* ScSe3Tl3 in P21/m, neutral missing Se atom (v_{Se}), μ_Se at the Se-rich limit: r2SCAN defect formation enthalpy ΔH_f 2.54 eV
* La2N6SrTa2 in I4/mmm, neutral missing N atom (v_{N}), μ_N at the N-rich limit: r2SCAN defect formation enthalpy ΔH_f 2.21 eV
* CuLi2O2 in Immm, neutral missing O atom (v_{O}), μ_O at the O-rich limit: r²SCAN+U defect formation enthalpy ΔH_f 3.67 eV
* Li4Ni3O16Sb2Sn3 in Cm, neutral missing O atom (v_{O}), μ_O at the O-rich limit: r²SCAN+U defect formation enthalpy ΔH_f 3.48 eV
* Mg2PdSc2 in I4/mmm, neutral missing Sc atom (v_{Sc}), μ_Sc at the Sc-rich limit: r2SCAN defect formation enthalpy ΔH_f 1.43 eV
* Ag5Ca2Zn5 in Cmmm, neutral missing Zn atom (v_{Zn}), μ_Zn at the Zn-rich limit: r²SCAN+rVV10 defect formation enthalpy ΔH_f 1.01 eV
* Mg3NiO4 in Pm-3m, neutral missing Ni atom (v_{Ni}), μ_Ni at the Ni-rich limit: r²SCAN+U defect formation enthalpy ΔH_f 3.82 eV
* hexagonal perovskite Ba3Ir2NiO9, neutral missing O atom (v_{O}), μ_O at the O-rich limit: r2SCAN defect formation enthalpy ΔH_f 2.80 eV
* Cu2GeMgSe4 in I-42m, neutral missing Se atom (v_{Se}), μ_Se at the Se-rich limit: r2SCAN defect formation enthalpy ΔH_f 2.33 eV
* B2Ni5O10Sn in Pnma, neutral missing O atom (v_{O}), μ_O at the O-rich limit: r²SCAN+U defect formation enthalpy ΔH_f 4.52 eV
* GaSSc2 in Cmcm, neutral missing Ga atom (v_{Ga}), μ_Ga at the Ga-rich limit: r2SCAN defect formation enthalpy ΔH_f 2.28 eV
* O7Si2Tm2 in C2/m, neutral missing O atom (v_{O}), μ_O at the O-rich limit: HSE06 defect formation enthalpy ΔH_f 5.84 eV
* CrGaO6Y2 in P21/c, neutral missing Cr atom (v_{Cr}), μ_Cr at the Cr-rich limit: r2SCAN defect formation enthalpy ΔH_f 6.38 eV
* Ag2HgSe2 in P21/c, neutral missing Ag atom (v_{Ag}), μ_Ag at the Ag-rich limit: r2SCAN defect formation enthalpy ΔH_f 0.91 eV
* O6Si2Zr in C2/c, neutral missing Zr atom (v_{Zr}), μ_Zr at the Zr-rich limit: r2SCAN defect formation enthalpy ΔH_f 16.40 eV
* GeSe4Zn2 in I-42m, neutral missing Se atom (v_{Se}), μ_Se at the Se-rich limit: r²SCAN+rVV10 defect formation enthalpy ΔH_f 2.30 eV
* La3B2N3 in P2/m, neutral N vacancy, N-rich: r2SCAN defect formation enthalpy ΔH_f 2.69 eV
* arsenopyrite-type RuSbTe, neutral missing Te atom (v_{Te}), μ_Te at the Te-rich limit: r²SCAN+rVV10 defect formation enthalpy ΔH_f 4.03 eV
* Be3Se4Zn in I-42m, neutral missing Se atom (v_{Se}), μ_Se at the Se-rich limit: r2SCAN defect formation enthalpy ΔH_f 4.37 eV
* Ag2Ga2STe3 in C2, neutral missing Ag atom (v_{Ag}), μ_Ag at the Ag-rich limit: r²SCAN+rVV10 defect formation enthalpy ΔH_f 0.47 eV
* As2Br9Cs3 in P-3m1, neutral missing Br atom (v_{Br}), μ_Br at the Br-rich limit: r²SCAN+rVV10 defect formation enthalpy ΔH_f 1.91 eV
* AsCsSe3 in P21, neutral missing Se atom (v_{Se}), μ_Se at the Se-rich limit: r2SCAN defect formation enthalpy ΔH_f 0.79 eV
* LiGeTe2 in P-1, neutral Te vacancy, Te-rich: r²SCAN+rVV10 defect formation enthalpy ΔH_f 0.59 eV
* CuGeAsTe in R3m, neutral Te vacancy, Te-rich: r2SCAN defect formation enthalpy ΔH_f 1.75 eV